The band of the O-H stretch of weakly hydrogen-bonded OH bonded to Si (the higher in wavenumber of 2 such; 2 modes per cell) at the reacting site before the step O-H* + Si(nPr)(OMe)3 → O-Si(OMe)3* + C3H8 on (101) surface of α-cristobalite SiO2 with 4.9 Q³ silanols/nm² (A_cell = 1.6 nm²) was studied in PBEsol, where its mean bond distance of the stretching bonds equals 0.979 Å.
Within PBEsol, the band of the Ti-Cl stretch of Cl bonded to Mo and Ti (one mode per cell) at the reacting site before the step TiCl2* → TiCl* + Cl* (earlier: TiCl4 dissociates at its bond to Cl, then the fragment gives Cl to the face) on bare Mo(110) (1.1 nm² cell) is found to have a mean bond distance of the stretching bonds of 2.306 Å.
The band of the Hf-Cl stretch of Cl bonded to Hf (one mode per cell) at the reacting site after the step O-H* + (O)2HfCl2* → (O)3HfCl* + HCl (earlier: HfCl4 binds at O-H and loses Cl as HCl, then the grafted group loses Cl as HCl to another O-H; one surface proton had also moved) on OH-terminated monoclinic HfO2(001) (7.6 bridging OH nm⁻²) (A_cell = 1.1 nm²) was studied in PBEsol (remark: the product may have lower forms), where its mean bond distance of the stretching bonds equals 2.353 Å.
Within r2SCAN+rVV10, the band of the antisymmetric N-C stretch of CH3 bonded to N (mixed with the rock of CH3 bonded to N; one mode per cell) at the reacting site after the step SiMe3(NMe2) → SiMe3* + NMe2* on bare β-Si3N4(0001) (1.5 nm² cell) (remark: the product may have lower forms) is found to have a mean bond distance of the stretching bonds of 1.453 Å, a Cartesian IFC between the bonded atoms in the bond direction of 20.3 eV/Å² and a contrib. of named motion to band of 62 %.
The band of the symmetric Si-Cl stretch of Cl bonded to Si (mixed with the Si-Si stretch of Si bonded to three Cl and Si; the higher in wavenumber of 2 such; one mode per cell) at the reacting site after the step SiHCl3(g) → SiCl3* + H* (at the two atoms of one dimer (bare Si and bare Si)) on clean Si(001)-(2×1) surface (A_cell = 2.4 nm²) was studied in rev-vdW-DF2 (remark: the product may have lower forms), where its mean bond distance of the stretching bonds equals 2.076 Å.